Simulation summary

gaseous B(OMe)⁺, doublet, cation of: methoxoboron | ωB97X-D3(BJ) | B–O distance: 1.212 Å
intermediate in the gas-phase ligand-exchange reaction Nb(CH3O)5 + BH3 → NbH(CH3O)4 + BH2OCH3, total spin 0, having both the existing and the new bonds | ωB97X-D3(BJ) | r(B–O) for the bond made in the reaction: 1.53 Å | B-O Mayer bond order (bond formed by the reaction): 0.68
gaseous B(OEt)⁻, doublet, in loosely held pieces, anion of: ethoxoboron | ωB97X-D3(BJ) | B–O distance: 1.238 Å
an intermediate of the gas-phase ligand exchange Hf(CH3O)4 + BH3 → HfH(CH3O)3 + BH2OCH3, singlet, with both the old and the new bonds | ωB97X-D3(BJ) | r(B–O) for the bond made in the reaction: 1.52 Å | B-O Mayer bond order (bond formed by the reaction): 0.78
second transition state of B-O bond rupture in the wet etching of B2O3 by aqueous HF2⁻ (cluster model B(OH)2-OB(OH)2), 3 further explicit waters, etchant at 1 mol/L, associative path; at this point: B-O breaks and H transfer | B3LYP-D4/C-PCM | B(central)–O(leaving) bond length: 1.987 Å | magnitude of the imaginary vibrational frequency: 200 cm^-1
second transition state in the aqueous cleavage of the B-O bond of [B(OH)3-OSiH3]⁻ (a cluster model of borosilicate glass) by water, 3 further explicit waters, in pure water, dissociative path; at this point: B-O forms | B3LYP-D4/C-PCM | B(central)–O(leaving) bond length: 3.761 Å | magnitude of the imaginary vibrational frequency: 207 cm^-1 | length of the partially formed B-O bond: 1.879 Å | bond angle between the attacking and departing groups: 38 °
the intermediate in the aqueous cleavage of the B-O bond of B(OH)2-OSi(OH)3 (a cluster model of borosilicate glass) by HO2⁻ (keeping its O-O bond), 3 further explicit waters, etchant at 1 mol/L, associative path; at this point: adduct | B3LYP-D4/C-PCM | B(central)–O(leaving) bond length: 1.466 Å